Calculated properties

We ran MACE-MPA-0 (machine-learned potential) on ZrCo₂P₂ [P-3m1] (ε = +3% along [11-20], all other strain components zero) and found that its ΔE vs. the undeformed cell is 8.681 meV atom⁻¹ and its applied uniaxial stress (σ > 0 for tension) is 6.601 GPa. We ran rVV10 on ordered SnS₁.₅Se₀.₅ [Pmn2₁] and found that its cell volume per atom is 24.6 Å³/atom.